Computed values

Compound; Space group; Method; Calculated E_g^dir [eV]; measured
wurtzite AlSb; P6_3mc; HSE06@PBE; 1.511; AlSb (F-43m): smallest direct gap 2.22 eV (300 K)